Simulation summary

## TiTaCo2Ge2 (space group P4mm)
GGA-PBEsol results
c33: 388.9 GPa
c44: 76.79 GPa
ν_H: 0.289
v_L (polycrystal): 5.738 km s⁻¹
transverse elastic wave velocity in the polycrystal: 3.124 km s⁻¹
θ_D from the mean sound velocity: 433.7 K

## Cl6Li2Ti (space group #148)
rev-vdW-DF2 results
c33: 29.10 GPa
c44: 6.90 GPa
ν_H: 0.245

## CaCoIrSi2 (space group #119)
GGA-PBEsol results
c33: 219.5 GPa
c44: 87.04 GPa
ν_H: 0.237
v_L (polycrystal): 5.880 km s⁻¹
transverse elastic wave velocity in the polycrystal: 3.454 km s⁻¹
θ_D from the mean sound velocity: 456.7 K

## CuMgZr4 (space group #123)
GGA-PBEsol results
c33: 110.9 GPa
c44: 56.22 GPa
direction-averaged Drude plasma frequency: 2.917 eV
basal-plane Drude plasma energy ħω_p: 3.196 eV
Drude plasma energy ħω_p along the c axis: 2.259 eV
mean ρ_0 × λ over crystal directions: 20.01 10⁻¹⁶ Ω m²